Crystal & Space group & Case & Theory & Result \\
\hline
Cd1 F16 V7 & Immm, No. 71 & - & r2SCAN+U & mass density 4.17 g/cc; energy relative to competing phases 13 meV atom⁻¹ \\
Al4 C5 Ti2 & R-3m, No. 166 & - & r²SCAN & lowest antisite pair formation energy 1.80 eV \\
thorium ditelluride & P-3m1, No. 164 & - & r2SCAN+rVV10 & net magnetic moment μ 0.00 μB per atom \\
MgPdSi & Pnma & (010) surface, sites: 2 & RPA, on RPBE's structures & RPA adsorption energy of H -0.24 eV; CO adsorption energy E$_{ads}$ calculated within the random-phase approximation (RPA) -0.66 eV; adsorption energy difference (H minus CO) in the random phase approximation 0.42 eV \\
Mg2 Sn5 Te8 & P-3m1, No. 164 & - & r²SCAN & V/N 33.5 Å3/atom \\
Ga1 K1 Ni2 O6 & P-31m, No. 162 & cobalt incorporated on the nickel sublattice & the study of a defect (r2SCAN, against HSE06's band edges) & defect formation energy at mid-gap under the most favorable growth conditions 0.72 eV \\
Ga5 Li6 N7 & R3m, No. 160 & (11-20) surface plane & r²SCAN & ionisation energy 4.12 eV \\
Ag3 Hg2 Mg2 Na2 S14 Tl5 & C222, No. 21 & (701) surface plane & r²SCAN & surface energy 0.39 J/m2 \\
potassium tetraperoxovanadate(V) & I-42m, No. 121 & - & HSE06 & computed lowest direct bandgap 3.24 eV \\
F1 O4 Te1 V1 & P2$_{1}$, No. 4 & - & the RPA on parting layers (on PBEsol's orbitals, with r2SCAN+rVV10's spacing and relaxation) & RPA exfoliation energy 25.2 meV/Å^2 \\
Ti3Te2 & I4/mmm & - & r2SCAN+rVV10 & net magnetic moment μ 0.00 μB per atom \\
Ba2 Zn1 & I4/mmm, No. 139 & (001) surface plane & r²SCAN & molecular N$_{2}$ adsorption energy (DFT, r2SCAN) -0.67 eV \\
ordered In$_{0.5}$Al$_{0.5}$F$_{2}$ & Cc, No. 9 & - & r²SCAN & V/N 13.6 Å3/atom \\
strontium iron molybdate & I4/m, No. 87 & - & r²SCAN & enthalpy of formation -2.60 eV/atom \\
Bi2 Mg14 O21 Th2 & C2/m, No. 12 & - & r2SCAN+U & computed VBM–CBM gap 2.59 eV \\
Ga2 In4 Mg5 O24 P4 & C2/m, No. 12 & - & r2SCAN+rVV10 & enthalpy of formation -2.49 eV/atom \\